First-principles data

Within optB88-vdW, AlIn3P4 (P-43m, cubic) is found to have a hole conductivity effective mass (directional harmonic mean) of 0.220 m₀.
Within PBE+D3, a nanosheet of BiSbSe3 is found to have a hole conductivity effective mass (directional harmonic mean) of 0.582 m₀.
Within GGA-PBEsol, silver orthovanadate (P-1, triclinic) ((001) biaxial strain, ε = +1%) (remark: doubtful: it relaxed to a cell whose proportions differ from the given one's by over 8%) is found to have a hole conductivity effective mass (directional harmonic mean) of 1.101 m₀, an E(ε) − E(0) of 0.282 meV/atom and an average in-plane normal stress (+ tensile, − compressive) of 0.533 GPa.
half-Heusler HfPtGe was studied in GGA-PBE, where its hole conductivity effective mass (directional harmonic mean) equals 0.297 m₀, its G_VRH equals 61.02 GPa, its Young's modulus (Voigt–Reuss–Hill average) equals 161.4 GPa, its C11 equals 208.5 GPa and its C12 equals 122.6 GPa.
Within GGA-PBEsol, Cs3BrI2 (C2/m) (+3% biaxial strain in the (010) plane) (remark: doubtful) is found to have a hole conductivity effective mass (directional harmonic mean) of 1.125 m₀.
Within GGA-PBEsol, Hf2Sn2SeS7 (P1, triclinic) ((001) biaxial strain, ε = +1%) (remark: doubtful: the gap is so narrow that the bands may be inverted) is found to have a hole conductivity effective mass (directional harmonic mean) of 0.641 m₀.
HZO (P4/mmm, tetragonal) was studied in r²SCAN (remark: doubtful), where its hole conductivity effective mass (directional harmonic mean) equals 0.788 m₀.
CdZn4SSe4 (Imm2, orthorhombic) was studied in GGA-PBE, where its hole conductivity effective mass (directional harmonic mean) equals 0.232 m₀.